compound; symmetry; case; functional; remark; result; experiment
Fe2W Laves phase; -; -; PBEsol; doubtful; "lattice constant a 4.618 Å; lattice constant c 7.645 Å"; a = 4.74, c = 7.726 Å (MgZn2 type, X-ray diffraction)
Zn2Sn2P3Sb; P1; -; r²SCAN; -; "lattice constant a 5.812 Å; lattice constant b 5.822 Å; lattice constant c 7.114 Å; density 4.925 g/cm³; mean distance to the nearest neighbour 2.448 Å; mean distance from P to its 4 nearest neighbours 2.470 Å"; -
In2Al8As5Sb5; P1; substitutional Ge on the In site (next to 3 As and 1 Sb), 1/4 substitution; r²SCAN; -; "lattice constant a 4.270 Å; lattice constant b 7.334 Å; lattice constant c 17.43 Å; change in volume per atom -0.477 %"; -
V4CrCo; P4/mmm; -; r²SCAN; -; "lattice constant a 2.902 Å; lattice constant c 8.751 Å; density 7.091 g/cm³; mean distance to the nearest neighbour 2.501 Å; shortest distance between two atoms 2.499 Å"; -
ScHfGa6; P4/mmm; -; r²SCAN; -; "lattice constant a 4.068 Å; lattice constant c 8.122 Å"; -
CaMnAsH; P4/nmm; -; r²SCAN; -; "lattice constant a 4.069 Å; lattice constant c 8.314 Å"; -
CaNi3Si2; P6/mmm; substitutional Zn on the Si site, 1/12 substitution; r²SCAN; -; "lattice constant a 5.180 Å; lattice constant c 3.583 Å; mean distance from the doped site to its 6 nearest neighbours 2.411 Å; change in volume per atom 0.590 %"; -
IrPt2PdSi4; Pm; -; r²SCAN; -; "lattice constant a 5.521 Å; lattice constant b 3.564 Å; lattice constant c 6.009 Å; β of the conventional cell 90.44 °"; -